{"compound": "chalcopyrite MgSiP2", "method": "HSE", "calculated widest DOS gap near the Fermi level E_F [eV]": 2.003, "calculated gap between the highest occupied and lowest unoccupied levels [eV]": 2.003, "expt.": "band gap = 2.03 eV (chalcopyrite, 298 K, pseudodirect, E perpendicular to c, photoconductivity)"}
{"compound": "Ta4Mo", "space_group": "I4/m, #87", "method": "PET-OMAD-S (machine-learned potential)", "mean atomic volume [Å³ per atom]": 17.2}
{"compound": "(100)-oriented ordered Rb0.8K0.2F surface", "space_group": "I4/mmm, #139", "system": "7.9 Å thick", "method": "r²SCAN+SOC", "surface energy [J/m2]": 0.38}
{"compound": "(100)-oriented OsAl2 surface", "space_group": "I4/mmm, #139", "system": "9.5 Å thick", "method": "TASK", "remark": "doubtful", "vacuum work function [eV]": 3.85}
{"compound": "LaCr2Si2C", "space_group": "P4/mmm", "system": "neutral La vacancy, 24-atom cell, from the pure elements", "method": "MACE-MPA-0 (machine-learned potential)", "formation energy [eV]": 4.35}
{"compound": "TiPdP", "system": "(001) film, about 11 Å thick (on the ordered crystal's own axes), with Hf for the outermost Ti", "method": "optB86b-vdW", "vacuum work function [eV]": 3.96}
{"compound": "okayamalite (Ca2B2SiO7)", "system": "(100) surface, 7.1 Å thick", "method": "GW (G0W0 from r²SCAN)", "remark": "doubtful", "calculated VBM–CBM gap [eV]": 7.23}
{"compound": "(100)-oriented CaIrNiP2 surface", "space_group": "I-4m2, #119", "system": "5.9 Å thick", "method": "GGA-PBEsol", "surface energy [J/m2]": 1.20}
{"compound": "Al2PBi", "space_group": "I-42d, #122", "method": "rSCAN", "calculated VBM–CBM gap [eV]": 1.18}
{"compound": "Cd5Sn3Se8", "space_group": "R-3m", "system": "neutral Cd vacancy (site 2 of 3), 32-atom cell, from the pure elements", "method": "GAM", "remark": "doubtful: it includes the strain energy of another functional's geometry", "formation energy [eV]": 0.27}
{"compound": "(100)-oriented TaNb10 surface", "space_group": "C2/m, #12", "system": "16.2 Å thick", "method": "r²SCAN", "surface energy [J/m2]": 2.39}
{"compound": "PbSn3TeSe3", "space_group": "Amm2, #38", "method": "PET-OMAD-S (machine-learned potential)", "mean atomic volume [Å³ per atom]": 28.3}